DFT results

## BaAg4Cu3F12 [Im-3]
r2SCAN+SOC results
orbital moments (spins along a, Ag): 0.006 μB
orbital moments (spins along a, Cu): 0.048 μB

## Hf4GeAs3 [P-3m1]
r2SCAN meta-GGA results
interband ε2 (3 eV): 9.8
interband ε2 (5 eV): 11

## Ag2CoF4 [Pbca]
HSE06 hybrid DFT results
theoretical least direct gap: 2.23 eV

## Ag5(PO4)Se [P4/nmm]
r2SCAN meta-GGA results
bulk over shear modulus: 3.20
longitudinal sound speed: 3.79 km/s
transverse sound speed: 1.78 km/s
mean sound speed: 2.01 km/s
Debye temperature: 239 K
minimum lattice thermal conductivity: 0.65 W/(m K)

## Rb2Zn3AcF12 [R-3m]
r2SCAN meta-GGA results
magnetisation: 0.042 T
spin polarisation at Fermi level: -100 %

## C16H20CoN14 [P-1]
r2SCAN+rVV10 results
mean Bader charge (Co): 1.34 e
mean Bader charge (C): 0.91 e
mean Bader charge (N): -1.33 e
mean Bader charge (H): 0.14 e

## Sc4NbCo5 [P4/mmm]
r2SCAN meta-GGA results
field gradient Vzz (Nb): 5.90 ×10²¹ V/m²
field gradient's asymmetry (Nb): 0.00
quadrupole coupling size (Nb): 45.7 MHz
highest NQR line (Nb): 7.61 MHz

## Au7Sn2Ge2 [C2/m]
r2SCAN meta-GGA results
interband ε2 (3 eV): 9.0
interband ε2 (5 eV): 5.4

## AuSn4As3 [R3m]
r2SCAN+rVV10 results
energy of formation: 0.00 eV per atom

## Mg4VN4 [P-1]
r2SCAN meta-GGA results
theoretical band gap: 0.25 eV

## ZrNiAl-type GdPdAl
r2SCAN meta-GGA results
interband ε2 (0.5 eV): 74
interband ε2 (0.75 eV): 54
interband ε2 (1 eV): 33
interband ε2 (1.25 eV): 23
interband ε2 (1.5 eV): 19
interband ε2 (2 eV): 15

## Hf4ZrMnSb2 [I4/mcm]
r2SCAN meta-GGA results
net moment: 0.22 μB per atom

## Sc8AuGa2 [C2/m]
r2SCAN meta-GGA results
volume: 22.0 Å³ per atom

## Na2Cr(AsO4)(CO3) [P21/m]
HSE06 hybrid DFT results
theoretical least direct gap: 5.10 eV

## Pb2YAlS5 [Cmc21]
r2SCAN meta-GGA results
energy of formation: -1.32 eV per atom

## nickel monoboride [P212121]
r2SCAN meta-GGA results
mean Bader basin volume (Ni): 8.9 Å³
mean Bader basin volume (B): 6.8 Å³